Calculated properties

the reaction SiH3Cl* → SiH3* + Cl* on Si-terminated Mo3Si(110) precovered with 3.7 N(CH3)2 per nm², 1.35 nm² cell by r²SCAN+rVV10//rev-vdW-DF2 (remark: not checked against measurements; an adsorbed state may be short-lived; the layer rearranges into a higher form than its reference, and a lower one may exist; the search may have missed a lower arrangement of the layer) => reaction energy relative to isolated adsorbed species, without coadsorbate interactions 0.35 eV
Cl* on F-precovered, Si-terminated tetragonal WSi2(112) (9.6 F/nm²), surface cell area 1.24 nm² by RPBE//rev-vdW-DF2 (remark: the same calculation in rev-vdW-DF2 missed its lab check on clean surfaces; the surface itself rearranges; the layer rearranges into a higher form than its reference, and a lower one may exist; may include a further rebuilding of the surface) => ΔE_ads (negative for stable adsorption) -2.75 eV, ΔE_ads relative to the clean surface (positive = weaker adsorption) 0.74 eV
amorphous indium-zinc oxide (1:2 In:Zn), Zn atom (with a share of the trapped electrons; neighbours O at 1.90 and 2.05 Å; nearest metal Zn at 2.39 Å; 1.72 Å from the defect) at an O vacancy (charge 0; the missing O was bonded to 1 In and 3 Zn; nearest metals Zn at 1.7 Å, Zn at 1.8 Å, In at 2.2 Å, Zn at 2.7 Å and In at 3.0 Å) by r2SCAN (remark: a learned potential made the glass; it may ionize in a larger cell; includes a lasting rearrangement of the glass) => Δn_s in the atomic sphere relative to the same atom without the defect 0.14
H3PO4-induced splitting of Si(OSiH3)F2-OSiH3 (SiO2 model cluster) at its Si–O bond under aqueous conditions, 1 explicit waters beyond the reactants, c(etchant) = 1 mol/L, associative by r²SCAN-D4/SMD//B3LYP-D4 (remark: this method missed its lab check) => Gibbs energy change ΔG for forming the prereaction complex from the separated reactants at 25 °C 25.8 kJ mol⁻¹, Gibbs free energy of the first transition state (Si-O bond formation) relative to the separated reactants at 25 °C 36.3 kJ mol⁻¹, ΔG of the adduct intermediate with respect to the separate reactants at 25 °C 27.5 kJ mol⁻¹, ΔG_TS2 (Si-O breaking + H transfer, T = 25 °C, relative to the free reactants) 46.0 kJ mol⁻¹, free energy of the product complex with respect to the isolated reactants at 25 °C 32.8 kJ mol⁻¹
bare (110)-oriented tantalum surface, C atom (bonded to 3 H and Si; one of 3 alike) of intact adsorbed SiMe3(NMe2), adsorbate coverage of 0.81 per nm² by PBEsol ΔSCF on r²SCAN+rVV10 geometries (remark: its lab check passed, but had no case like this; the hole is probably overscreened in this small cell; a charge-transfer final state, so the main line may lie higher) => E_B(C 1s) (E_F = 0, calibrated to one experimental line) 285.23 eV
bare, unpassivated (110) In0.5Ga0.5As, surface As atom (bonded to 2 Ga and In, and to Mo of the adsorbate; 0.4 Å below the adsorbate-free surface's top heavy atom) beside intact adsorbed MoO2Cl2, adsorbate coverage of 0.69 per nm² by PBEsol ΔSCF on r²SCAN+rVV10 geometries (remark: its lab check passed, but had no case like this; the alloy is an ordered stand-in) => As 3d5/2 binding energy shift relative to the substrate peak 0.36 eV
HfB2 (P6/mmm), Ni migration by the vacancy mechanism, on Hf's site, paired with a vacancy of Hf, rich limits set by the pure elements or spontaneous vacancies, ignoring other compounds by RPBE on r²SCAN geometries (remark: the same calculation in r2SCAN missed its lab check; may not be converged with the cell's size; a lower path may be missing; diffusion in real samples may be far faster) => activation energy for diffusion including vacancy formation in the hafnium-rich limit 8.72 eV, activation energy for diffusion including vacancy formation in the boron-rich limit 5.78 eV
SiC (#186), (0001) cleavage, 6H structure, cleavage across a 1.89 Å interplanar gap, exposing silicon on one face and carbon on the other by r2SCAN => largest site magnetic moment with the two halves pulled rigidly apart by 1.4 Å 0.29 μ_B, largest site magnetic moment with the two halves pulled rigidly apart by 1.9 Å 0.40 μ_B, largest site magnetic moment with the two halves pulled rigidly apart by 2.6 Å 0.44 μ_B, largest site magnetic moment with the two halves pulled rigidly apart by 3.6 Å 0.45 μ_B
bare Ru(0001), ordered monolayer of the alkyne C12H5F17 (R-C≡CH → RCC* + ½ H2, R = 1H,1H,2H,2H-perfluorodecyl) by rev-vdW-DF2 (remark: not checked against measurements; a small difference, which magnifies errors) => ΔE per added molecule (2.27 → 2.65 molecules/nm², ΔE < 0 favorable) -3.9 eV, ΔE per added molecule (2.65 → 3.17 molecules/nm², ΔE < 0 favorable) -3.1 eV
hydroxyl-covered monoclinic ZrO2(001) bearing 7.5 μ-OH per nm², etch step *Zr + *OH + HF(g) + H2O(g) → *Zr-F + H2O(g) + H2O(g) (HF turning OH into H2O, with H2O as the proton's relay), 1.07 nm² surface cell by HSE06-D3(BJ)//r²SCAN+rVV10 (remark: not checked against measurements; a better way to the gas may need less; the barrier may be largely the molecule's release from another site) => overall energy barrier (largest increase from any state to a subsequent one, including desorption) 1.49 eV
amorphous gallium-zinc oxide (2:1 Ga:Zn), O atom (bonded to 2 Ga and 1 Zn; 2.48 Å from the defect) at interstitial H (charge +1; as a hydroxyl; nearest metals Ga at 2.4 Å, Ga at 2.4 Å, Ga at 2.6 Å, Ga at 2.9 Å and Ga at 2.9 Å) by r2SCAN (remark: such values missed their lab check; a learned potential made the glass; includes a lasting rearrangement of the glass) => nuclear quadrupole coupling constant C_Q of ¹⁷O 6.03 MHz, quadrupole asymmetry parameter η 0.55
cubic SrTiO3 (Pm-3m) with H on 2.08% of the O sites (1.0×10²¹ cm⁻³), periodic array of neutral dopants, at the undoped r2SCAN lattice, no spin-orbit coupling by LAK on r²SCAN geometries (remark: not checked against measurements) => M_rms·V_cell for dopant scattering of electrons (q = 0.80 Å⁻¹, states 0.09 eV from E_c) 2 eV Å³
C (Fd-3m), Cd on C's site, charge 0, spin 1, about C3v symmetry, nucleus: C with 4 C at 1.51 to 1.55 Å, 2.28 Å from the atom with the most spin, mean of 3 alike by HSE06 => A_iso(¹³C) 12.5 MHz, ¹³C anisotropic hyperfine parameter b (A∥ = a + 2b) 1.92 MHz, Voronoi atomic spin population ρ 0.028 electrons, integrated s spin density inside the atomic PAW sphere 0.004 electrons, p-orbital spin population in the atom's PAW sphere 0.018 electrons
SiH3SiH2SiH2(ads) on TaSi2(10-12) (Si-term., 7.9 CH3/nm² preadsorbed), surface cell area 1.53 nm² by rev-vdW-DF2 (remark: the surface itself rearranges; the layer rearranges into a higher form than its reference, and a lower one may exist; the layer has a lower arrangement that the search missed) => adsorbate net charge from Bader charge analysis -0.33 e, work function change upon adsorption, ΔΦ -0.03 eV, largest harmonic frequency of the adsorbed species 2156 1/cm
amorphous gallium-zinc oxide (1:1 Ga:Zn), O atom (neighbours Zn at 1.86 Å (which has 3 O), Ga at 1.87 Å (4 O), Zn at 1.92 Å (4 O)), pristine structure from quench run 5, 1 eV line broadening, absolute energy scale set by the measured peak of ZnO by r²SCAN with a full core hole (remark: not checked against measurements; a learned potential made the glass) => σ_peak (O K-edge absorption, 1st of 4 peaks) 0.99 Mb, X-ray absorption cross-section σ at the 2nd of 4 O K-edge peaks 0.74 Mb, σ_peak (O K-edge XAS, peak 3 of 4) 0.55 Mb, σ_peak (O K-edge, peak 4 of 4) 0.49 Mb
bare (111)-oriented aluminum surface, C atom (bonded to 3 H and N; one of 2 alike) of intact adsorbed SiH3(NMe2), adsorbate coverage of 0.91 per nm² by RPBE ΔSCF on r²SCAN+rVV10 geometries (remark: not checked against measurements; the hole is probably overscreened in this small cell) => core-level C 1s binding-energy shift (relative to C bonded to 3 H and N in gaseous SiH3(NMe2), after adding the adsorbate-free surface's work function) -1.07 eV
intermediate in the aqueous cleavage of the Si-Cl bond of Si(SiH3)3-Cl (a cluster model of silicon after a halogen's etch) by HF2⁻, 4 further explicit waters, etchant at 1 mol/L, associative path; at this point: adduct by B3LYP-D4/C-PCM => r(Si–Cl_leaving) 2.701 angstrom, length of the new Si-F bond 1.732 angstrom, ∠(new bond, bond to LG) 180 deg
hydroxylated α-cristobalite SiO2(101) (4.9 OH/nm², single silanols), etch step (*CH2)Si(CH3)3 + H2O(g) → *CH3 + Si(CH3)3(OH)(g) (H2O breaking the last Si-C back bond), 1.63 nm² surface cell by HSE06-D3(BJ)//r²SCAN+rVV10 (remark: r2SCAN+rVV10 missed its lab check on barriers) => intrinsic activation barrier (referenced to the adsorbed reactants) 2.21 eV, E_TS (relative to separated reactants) 1.59 eV, backward barrier from the surface-bound products 2.88 eV
aqueous cleavage of the Ge-O bond of Ge(GeH3)2(OH)-OGeH3 (a cluster model of germanium's native oxide) by HF with H3O⁺, associative mechanism, not the lowest pathway located, 3 additional explicit waters, preformed etchant complex at 1 mol/L by r²SCAN-D4/SMD//B3LYP-D4 (remark: this method missed its lab check) => Gibbs free energy barrier at 25 °C (largest rise from the reactants or any preceding minimum) 20.3 kJ mol⁻¹
ZrSi2 (#63), Ga diffusion by exchange with a vacancy, replacing Si, paired with a vacancy on the Si sublattice, axis lengths c < a < b by RPBE on r²SCAN geometries (remark: the same calculation in r2SCAN missed its lab check) => diffusion activation energy at constant vacancy concentration 1.22 eV
intergranular diffusion of Cl along the Σ5 (210)[001] symmetrical tilt boundary in fcc Au by PBEsol (remark: the same calculation in r2SCAN missed its lab check) => E_m of the Cl–vacancy complex on Au sites, ∥ [001] 0.81 eV
HfZrO4 (Pc), N on O's site next to Y on Zr's site, polar orthorhombic phase, Hf and Zr in alternate (001) planes, charge +1, spin 1/2, on the O site with 2 Hf and 1 Zr at a mean 2.11 Å, about C1 symmetry, nucleus: Zr with 7 O at 1.99 to 2.26 Å, 2.99 Å from the atom with the most spin by HSE06 => quadrupolar coupling constant of ⁹¹Zr -34.9 MHz, η 0.70, Voronoi atomic spin population ρ 0.003 electrons, integrated s spin density inside the atomic PAW sphere 0.001 electrons, p-orbital spin population in the atom's PAW sphere 0.001 electrons, d-orbital spin population in the atom's PAW sphere 0.001 electrons
reaction Co(CH3C(CH2)CH3)(tmeda)Cl* → Co(tmeda)Cl* + CH3C(CH2)CH3* on Al/Co-terminated CoAl(110), tmeda: tetramethylethylenediamine by rev-vdW-DF2 => cobalt-carbon distance in the activated complex (bond being broken) 2.68 angstrom, transition-state imaginary-mode wavenumber with immobile slab atoms, sign dropped 117 1/cm, net Bader charge of the adsorbate at the transition state -0.80 e, zero-point energy correction to the forward activation energy 0.02 eV
AlN (#186), Ca_Al at an (a+c)-type threading mixed dislocation, b = (1/3)⟨11-23⟩, u = [0001], gliding on (1-100), lowest-energy core of those found, linear defect density 1/(10.0 Å) by dielectric-dependent r²SCAN hybrid on r²SCAN geometries (remark: the same calculation in r2SCAN missed its lab check in Si; may not be converged with the cell's size) => defect–dislocation interaction energy at defect charge q = -1, with attraction counted as positive 3.11 eV
HF-induced splitting of Ga(OH)2(H2O)-AsH2 (GaAs model cluster) at its Ga–As bond under aqueous conditions, 6 additional explicit H₂O, etchant at 1 mol L⁻¹, path starting with binding of the new group at the metal center by LC-ωPBE-D3(BJ)/SMD//B3LYP-D4 (remark: this method missed its lab check; the change with temperature is unreliable; the metal has fewer neighbors than in many solids, so may react far more easily than its film; the metal may hold too few waters; ωB97M-V's barriers on metals are below measured ones) => log10(k_Eyring/s⁻¹) per bond at 80 °C with 1 mol/L etchant 4.2
GaN, Mg–Li defect pair (Mg_Ga–Li_Ga), lowest-energy configuration for each charge state by HSE06 (remark: the pair may not be bound; not checked against measurements) => Fermi level above E_V at which the stable charge state changes between -1 and -2, for a hydrostatic volume change of -1.5% 1.033 eV, Fermi level above E_V at which the stable charge state changes between -1 and -2, for a hydrostatic volume change of +1.5% 1.055 eV, ε(-1/-2) − E_VBM at -2% biaxial (001) strain 1.018 eV, ε(-1/-2) − E_VBM at +2% biaxial (001) strain 0.953 eV, (-1/-2) charge transition level above the VBM at -1% strain under uniaxial stress along [100], most favorable defect orientation 1.012 eV, (-1/-2) charge transition level above the VBM at +1% strain under uniaxial stress along [100], most favorable defect orientation 1.032 eV
amorphous HfO2/monolayer WS2 stack, O atom (bonded to 2 Hf at 1.92 to 1.98 Å with an angle of 116°; 2.4 Å from the defect's centre; 1.2 Å into the amorphous HfO2 from the interface) at an O vacancy (charge +1; spin moment 1 μB; 3.2 Å into the amorphous HfO2 from the interface) in a stack by PBEsol ΔSCF on HSE06+D3(BJ) geometries (remark: atoms' shifts narrowly missed their lab check; one small model of the interface; the mean of any spin-split line) => O 1s binding energy shift with respect to the same atom without the defect 0.52 eV
PtAl2 (#225), fluorite, sheared on the (110) plane in the [1-10] direction, all other stresses relaxed to zero by r2SCAN => Al–Al distance for the most elongated Al–Al neighbor pair under 0% shear strain 2.949 angstrom, Al–Al distance for the most elongated Al–Al neighbor pair under 1.4% shear strain 2.970 angstrom, Al–Al distance for the most elongated Al–Al neighbor pair under 3.5% shear strain 3.003 angstrom, Al–Al distance for the most elongated Al–Al neighbor pair under 7% shear strain 3.061 angstrom, Al–Al distance for the most elongated Al–Al neighbor pair under 10.5% shear strain 3.121 angstrom
PdSi (Pnma), free-standing 0.56 nm thick (100) film, 8 atomic layers, both faces Si-terminated and cut 0.97 Å above the next Pd layer, 300 K, current along [010] by RPBE on rescaled r²SCAN geometries (remark: not checked against measurements) => ballistic-limit G/W 3.45 G₀/nm, Sharvin conductance per unit cross section G_Sh/A 0.473 ×10¹⁵ S/m², ballistic conductance per unit area relative to bulk 0.973, relative conductivity σ/σ_bulk (constant-τ approximation, same τ for both) 0.544
clean m-HfO2(001), F atom (in C5HF6O2; bonded to C, and to Hf of the surface) of reacted hexafluoroacetylacetone (enol) (split into C5HF6O2 (on Hf and O) and H (on O)), adsorbate coverage of 0.95 per nm² by HSE06 ΔSCF on r²SCAN+rVV10 geometries (remark: its lab check passed, but had no case like this; the surface is metastable, as it has a lower form; other products may be lower) => BE(F 1s) relative to E_vac of the surface prior to adsorption (single-line experimental calibration) 693.19 eV
a-InGaZnO (In:Ga:Zn = 4:1:1), O atom (bonded to 2 In and 1 Ga; 3.15 Å from the defect) at an O vacancy holding one H (charge +1; as H on metal; the missing O was bonded to 4 In; nearest metals In at 2.1 Å, In at 2.3 Å, In at 2.5 Å, In at 2.6 Å and Ga at 3.3 Å) by LAK on r²SCAN geometries (remark: such values missed their lab check; a learned potential made the glass) => nuclear quadrupole coupling constant C_Q of ¹⁷O 4.74 MHz
a-InGaZnO (In:Ga:Zn = 1:3:6), O atom (bonded to 1 In, 1 Ga and 1 Zn at 1.81 to 2.07 Å), defect-free quenched configuration #7 by LAK on r²SCAN geometries (remark: such values missed their lab check; a learned potential made the glass) => nuclear quadrupole coupling constant C_Q of ¹⁷O 4.96 MHz